Simulation summary

| Compound | Symmetry | Theory | Remark | ΔEf [eV atom⁻¹] | lab value |
|---|---|---|---|---|---|
| Se1 Te1 Zr1 | R3m | PBE+D3(BJ) | - | -0.99 | - |
| CuAuGa2Se4 | I-4 | DFT (r2SCAN) | - | -0.48 | - |
| SnCdSeTe | P4/nmm | DFT (r2SCAN) | doubtful: it includes the strain energy of another functional's geometry | -0.40 | - |
| S2 Zr1 | P6_3/mmc | PBE+D2 | doubtful: it includes the strain energy of another functional's geometry | -1.37 | S2 Zr1 (P-3m1): formation enthalpy -138 kcal/mol (298 K) |
| Mg4As2Se | P4/mmm | PBE+D4 | doubtful: it includes the strain energy of another functional's geometry | -0.51 | - |
| Er2 Mn6 P3 | I4_1/amd | DFT (PBE) | - | -0.57 | - |
| Re1 Ru1 | P3m1 | optB86b-vdW | doubtful: it includes the strain energy of another functional's geometry | -0.05 | - |
| Ge2 Hf1 O5 Zn1 | P3m1 | SevenNet-0 (machine-learned potential) | doubtful: it includes the strain energy of another functional's geometry | -1.77 | - |
| Bi2SSeTe | R3m | r2SCAN+D4 | - | -0.35 | - |
| Li2VF6 | P-3m1 | PBE+D3(BJ) | - | -2.84 | - |
| Ag2 Cu1 Sn1 | Pmm2 | DFT-LDA | - | 0.05 | - |
| As2 In3 Sb1 | I-4m2 | DFT (r2SCAN) | - | -0.32 | - |
| Ge3 Hf3 Ti2 | P6_3/mcm | PET-OMat-S (machine-learned potential) | - | -0.74 | - |
| cristobalite-type GaPO4 | C222_1 | MACE-MPA-0 (machine-learned potential) | - | -2.31 | GaPO4 (trigonal, P3121): formation enthalpy -1413 kJ/mol |
| Se7 Te1 Ti2 W2 | P3m1 | PET-OMAD-S (machine-learned potential) | doubtful: it includes the strain energy of another functional's geometry | -0.73 | - |
| Mo1 Re1 Se4 | P-6m2 | rev-vdW-DF2 | doubtful: it includes the strain energy of another functional's geometry | -0.34 | - |
| ordered Ge0.75Si0.25 | P3m1 | DFT (PBEsol) | - | 0.02 | - |
| KScHf2O6 | P4/mmm | DFT (PBE) | doubtful | -2.89 | - |
| Nb1 O4 Ti1 | Cmmm | DFT (PBE) | - | -2.81 | - |
| ScI3O9 | P63 | SevenNet-0 (machine-learned potential) | - | -1.05 | - |
| IrNiSi | Amm2 | DFT (r2SCAN) | doubtful: it includes the strain energy of another functional's geometry | -0.46 | - |
| Cu2 Li1 Na1 O4 | P-1 | DFT (PBE) | - | -1.03 | - |
| Hg1 S3 Zn2 | P3m1 | DFT (PBE) | doubtful: it includes the strain energy of another functional's geometry | -0.53 | - |
| Hf1 O4 W1 | P4/mmm | DFT (r2SCAN) | - | -2.67 | - |
| Ga3 In1 Se2 Te2 | P3m1 | r2SCAN+D3(BJ)-ATM | - | -0.49 | - |
| Ba2 O9 Sn3 Sr1 | Cmmm | DFT (r2SCAN) | doubtful: it includes the strain energy of another functional's geometry | -2.45 | - |
| Cl3 Na2 | R-3c | revPBE | doubtful: it includes the strain energy of another functional's geometry | -1.24 | - |
| TiTa3C4 | P3m1 | rSCAN | doubtful: it includes the strain energy of another functional's geometry | -0.27 | - |
| NiAsSe | Immm | PET-OMat-S (machine-learned potential) | doubtful: it relaxed to a cell whose proportions differ from the given one's by over 8% | -0.05 | - |
| As2 Ge1 Zn1 | P-4m2 | DFT (PBEsol) | doubtful: it includes the strain energy of another functional's geometry | -0.09 | As2 Ge1 Zn1 (I-42d): formation enthalpy -73.2 kJ/mol, or -0.19 eV/atom |
| Hg2 S5 Sn1 Zn2 | Imm2 | DFT (PBEsol) | - | -0.48 | - |
| Al1 In1 N4 Sc2 | Cmmm | PET-OMat-S (machine-learned potential) | - | -1.12 | - |